According to HSE06 (partly with r²SCAN force constants) + T-matrix and Boltzmann transport, zirconium at the carbon position in 3C-carborundum (1E20 defects/cm3 of charge +2, Zr shifted off its lattice site (interstitial-like, adjacent vacancy), phonon scattering by carriers not included) (remark: the same calculation in r2SCAN missed its lab check on dopants that give free carriers; the defect's scattering is probably a little low; from a small supercell, whose images affect the defect strongly) has a mean defect scattering rate of 2 THz phonons of 1.3 ns⁻¹, a mean defect scattering rate of 3 THz phonons of 9.7 ns⁻¹, a mean defect scattering rate of 4 THz phonons of 66 ns⁻¹, a mean defect scattering rate of 6 THz phonons of 440 ns⁻¹, a mean defect scattering rate of 8 THz phonons of 240 ns⁻¹ and a mean defect scattering rate of 12 THz phonons of 210 ns⁻¹.